Computed values

a 5-layer stack of WSe2 in AbA BcB CaC AcA BaB stacking, sites lettered from the bottom, anions in capitals
functional: r²SCAN+rVV10
remark: not checked against measurements
mean electrostatic potential at layer 2's atoms minus layer 1's (from the bottom): -40.2 mV
electron transfer upward from layer 1 to layer 2: 1.34 ×10¹² cm⁻²
mean electrostatic potential at layer 3's atoms minus layer 2's (from the bottom): -48.1 mV
electron transfer upward from layer 2 to layer 3: 1.44 ×10¹² cm⁻²
mean electrostatic potential at layer 4's atoms minus layer 3's (from the bottom): -0.3 mV
electron transfer upward from layer 3 to layer 4: 0.00 ×10¹² cm⁻²